- tetragonal CaZn<sub>2</sub>Al<sub>2</sub>(112) [I4/mmm]: r2SCAN r2SCAN-calculated energy of nondissociative adsorption of NH<sub>3</sub> -0.81 eV